compound; symmetry; system; experiment; theory; remark; result
Cd4La3; No. 71; -; -; r²SCAN+rVV10+SOC; doubtful: it includes the strain energy of another functional's geometry; heat of formation -0.35 eV atom⁻¹
Nb3O6V; No. 182; -; -; PBEsol; -; average volume per atom 11.4 Å³/atom
CO2 phase I; -; -; -; HSE06; doubtful: it includes the strain energy of another functional's geometry; heat of formation -1.33 eV atom⁻¹
Hf4MoPb2W; No. 123; (100) biaxial strain, ε_∥ = +3%, ε_⊥ = 0; -; rMS-RPBEl; -; theoretical bandgap 0.00 eV
BW2; No. 140; [001], [100] shear strain component = +5.4%; unstrained BW2 (I4/mcm): band gap = 0 eV (a metal, no gap); HSE06; -; theoretical bandgap 0.00 eV
GaInNSb; No. 156; -; -; HSE06; doubtful: it includes the strain energy of another functional's geometry; heat of formation 0.08 eV atom⁻¹
Mn2NbV3; No. 123; -; -; PBEsol; -; minimum optical phonon frequency ω_min at the Γ point (imaginary modes negative) 112.8 cm⁻¹
AsO6SbSr; No. 162; -; -; PBEsol; -; average volume per atom 13.6 Å³/atom
AgAlSnTe4; I-4; -; -; PBEsol; -; theoretical bandgap 0.34 eV
CuGa2Pd; No. 123; -; -; r²SCAN+SOC; -; heat of formation -0.29 eV atom⁻¹
FeGaRu; No. 8; -; -; PBEsol; not the ground state; "ρ_calc 9.933 g/cm3; average nearest-neighbor distance 2.495 Å; lattice parameter a 5.918 Å; b 8.205 Å; lattice constant c 6.413 Å; conventional unit-cell parameter β 103.2 °"
Hg2MgS4Zn; No. 160; -; -; PBEsol; -; "orientationally averaged effective hole mass (harmonic average) 0.209 m₀; G_VRH 18.46 GPa; VRH Young's modulus 50.41 GPa; single-crystal elastic constant C11 91.08 GPa; single-crystal elastic constant C12 48.70 GPa"